1. HgCd2Se2S [Imm2], (010) surface, atoms: as cut: r²SCAN+rVV10 ionization potential (semilocal DFT) 5.39 eV, E_vac − E_CBM (semilocal DFT) 4.84 eV
2. Zn2GaO2N [Cmc2_1, orthorhombic], (010) facet, against: GaN: r²SCAN ionization potential (semilocal DFT) 6.03 eV, E_vac − E_CBM (semilocal DFT) 4.62 eV
3. Ca2Mg(CO3)3 [P-3c1], (10-14) surface: r²SCAN+rVV10 ionization potential (semilocal DFT) 6.68 eV, E_vac − E_CBM (semilocal DFT) 1.07 eV
4. Li2Cd3O4 [R-3m, rhombohedral], (10-17) facet, against: water: r²SCAN ionization potential (semilocal DFT) 4.77 eV, E_vac − E_CBM (semilocal DFT) 3.65 eV